Simulation summary

Mg diffusion in bulk Cu | rev-vdW-DF2 (remark: the same calculation in r2SCAN missed its lab check) | relative energy of substitutional Mg, referenced to the most stable Mg state there: 0.00 eV | energy of substitutional Mg paired with an Cu-site vacancy, relative to the lowest-energy Mg state there: 0.98 eV